DFT results

compound & space group & case & theory & remark & result \\
\hline
Nb$_{4}$N$_{5}$ (niobium nitride) & No. 87 & C$_\text{N}$ center (5-fold site), 1/20 substitution & WC & - & D(E) averaged from about 0.4 eV below to about 0.4 eV above E$_{F}$ 0.239 states/eV per atom \\
Ti$_{3}$Ni$_{3}$GeSi$_{2}$ & - & (10$\bar{1}$0)-oriented film, approximately 10 Å thick, indexed in the ordered unit cell, with V on the outermost Si sites & r²SCAN & - & work function Φ 3.5 eV \\
RbScGeBr$_{6}$ (11$\bar{2}$0) surface & No. 149 & thickness t = 3.5 Å & HSE06 & - & computed minimum direct band gap 3.682 eV \\
ZrGe$_{3}$ (zirconium germanide) & No. 63 & (001) slab, thickness t = 5.7 Å & PBEsol & - & surface energy 1.3 J/m² \\
AuAgSb (gold silver antimonide) & No. 216 & - & r2SCAN+SOC & - & V/N 23 A^3/atom \\
IrSiTe & P21/c & (001) surface, 5.8 Å film & WC & doubtful: it includes the strain energy of another functional's geometry & surface energy 1.2 J/m² \\
Nb-W-Rh-Ni compound Nb$_{3}$WRh$_{4}$Ni$_{8}$ & No. 139 & - & MACE-MPA-0 (machine-learned potential) & - & V/N 13 A^3/atom \\
Ca-Mg-Sn compound CaMg$_{4}$Sn$_{3}$ & No. 123 & - & r2SCAN+SOC & - & D(E) averaged from about 0.4 eV below to about 0.4 eV above E$_{F}$ 0.192 states/eV per atom \\
Sr-Ag-In compound Sr$_{3}$Ag$_{8}$In$_{3}$ & No. 12 & Zn$_\text{In}$ center (next to 6 Ag and 2 In), 1/6 substitution & r²SCAN & - & ΔE$_{sub}$ 0.3 eV \\
W$_{3}$MoSi$_{2}$C$_{6}$ & No. 156 & Va$_\text{W}^{0}$ center (site 2 of 3), cell size N$_{atoms}$ = 48 & PBEsol & - & D(E) averaged from about 0.4 eV below to about 0.4 eV above E$_{F}$ 0.418 states/eV per atom \\
Ca-Cu-Ga compound Ca$_{4}$CuGa & No. 97 & O$_\text{i}^{0}$ center, 24-atom cell, μ$_{i}$ = μ$_{i}$(pure element) & HSE06 & doubtful: it includes the strain energy of another functional's geometry & formation energy E$_{f}$ -5.0 eV \\
Ru2Ni3Cu2 & R3m & (11-20) surface, 6.4 Å film & PBEsol & - & mean nearest-neighbour (NN) spacing 2.404 Å; film thickness t from the outermost nuclear positions 5.098 Å; minimum atomic pair distance r$_{min}$ 2.308 Å \\
Ba-Pt-In compound BaPt$_{2}$In & No. 166 & - & SevenNet-0 (machine-learned potential) & - & G$_{VRH}$ 23.12 GPa; VRH-averaged elastic modulus E 62.47 GPa; elastic tensor component C$_{11}$ 125.2 GPa; elastic tensor component C$_{12}$ 65.84 GPa; elastic tensor component C$_{13}$ 36.97 GPa; elastic tensor component C$_{33}$ 107.0 GPa \\
La$_{3}$Pt$_{4}$Ge$_{2}$Si$_{2}$ & No. 71 & - & PBEsol & - & cell length a 4.134 Å; length of lattice vector b 4.273 Å; c 25.08 Å; ρ 10.48 g/cm3; mean nearest-neighbour (NN) spacing 2.638 Å; avg. distance from La to its 12 NNs 3.228 Å \\
V-Rh-Ga compound V$_{2}$RhGa & No. 139 & Zn$_\text{Ga}$ center, 1/8 substitution & r2SCAN+SOC & - & D(E) averaged from about 0.4 eV below to about 0.4 eV above E$_{F}$ 0.686 states/eV per atom \\
V-Ni-Pt compound V$_{3}$NiPt & No. 63 & - & PBEsol & - & D(E) averaged from about 0.4 eV below to about 0.4 eV above E$_{F}$ 0.912 states/eV per atom \\